{"formula": "monoclinic Zn2BeTe3", "sg": "Cc, #9", "xc": "r²SCAN+rVV10", "bulk elastic modulus [GPa]": 55}
{"formula": "RuSiAsP", "sg": "Pnma", "xc": "DFT-r2SCAN", "bulk elastic modulus [GPa]": 155}
{"formula": "monoclinic Rb2Zn3Sn2S8", "sg": "C2, #5", "xc": "DFT-r2SCAN", "bulk elastic modulus [GPa]": 42}
{"formula": "orthorhombic CaSiN2", "xc": "DFT-r2SCAN", "bulk elastic modulus [GPa]": 147}
{"formula": "tetragonal Li5Pd3H5", "sg": "P4/mmm, #123", "xc": "DFT-r2SCAN", "bulk elastic modulus [GPa]": 48}
{"formula": "hexagonal SrZnSi", "sg": "P63/mmc, #194", "xc": "DFT-r2SCAN", "bulk elastic modulus [GPa]": 55}
{"formula": "rhombohedral Sc5Hf3N8", "sg": "R-3m, #166", "xc": "DFT-r2SCAN", "bulk elastic modulus [GPa]": 237}
{"formula": "monoclinic K2NaSbO4", "sg": "P2/c, #13", "xc": "DFT-r2SCAN", "bulk elastic modulus [GPa]": 63}
{"formula": "tetragonal Ga2Zr7N7", "sg": "P4/nmm, #129", "xc": "DFT (LDA)", "bulk elastic modulus [GPa]": 202}
{"formula": "Bi3Se2S2", "sg": "C2/m", "xc": "r²SCAN+rVV10", "bulk elastic modulus [GPa]": 38}
{"formula": "trigonal Ba3Si6O12N2", "sg": "P-3, #147", "xc": "DFT-r2SCAN", "bulk elastic modulus [GPa]": 78}
{"formula": "tetragonal CaCo2Si2", "sg": "P4/nmm, #129", "xc": "DFT-r2SCAN", "bulk elastic modulus [GPa]": 130}